DFT results

Formula  System  Method  Remark  G_rel of the product complex (25 °C, reference: infinitely separated reactants) [kJ mol⁻¹]
the aqueous cleavage of the Sn-O bond of Sn(OH)3-OGa(OH)2(H2O) (a cluster model of an oxide of In, Ga, Zn or Sn, such as IGZO or ITO) by H2O2 (keeping its O-O bond)  3 further explicit waters, etchant at 1 mol/L, a path on which the metal first binds the new group  LC-ωPBE-D3(BJ)/SMD//B3LYP-D4  this method missed its lab check; includes the metal's uptake of water; the metal may hold too few waters; forms with a further bridge, which can be much lower, were left out  -34.2